Calculated properties

When MgSrSi [P4_2/mmc, tetragonal] is calculated with HSE06 (remark: doubtful: it includes the strain energy of another functional's geometry), the ΔEf is -0.10 eV/atom.